## strontium iridium indium oxide Sr<sub>2</sub>IrInO<sub>6</sub> [C2/m, #12], -0.75% biaxial strain parallel to (001)
DFT (r2SCAN) results
density of states within about 0.2 eV of the Fermi energy: 0.391 states/eV per atom
spin polarization near E<sub>F</sub>: -99.41 %
largest local magnetic moment (spin contribution): 1.162 Bohr magnetons
strain energy E<sub>s</sub>: 1.067 meV/atom
mean in-plane normal stress in the tension-positive convention: -1.637 GPa